crystal, symmetry, functional, result, lab value
rock-salt EuS, #225, DFT-PBE, longitudinal elastic wave velocity 4.13 km/s; transverse sound speed cT 2.54 km/s; Debye temperature 280 K, "Debye temperature = 208 K (calorimetric, specific heat)"
natalyite (NaVSi2O6), -, LAK, calculated band gap 1.35 eV, -